Computed values

[rev-vdW-DF2] the reaction Hf(N(CH3)2)3(Cp)* → Hf(N(CH3)2)2(Cp)* + N(CH3)2* on Hf/N-terminated HfN(100) (remark: this method missed its lab check; only an estimate, as no saddle converged): barrier height from the adsorbed reactant to the transition state = 0.02 eV, energy of the activated complex relative to the reactant in the gas phase = -2.32 eV